crystal & symmetry & case & functional & volume [Å³/atom] \\
\hline
Cd2STe & R3m & +2% uniaxial strain along [1-100] & PET-MAD-S 1.6+D3(BJ) (machine-learned potential) & 29.6 \\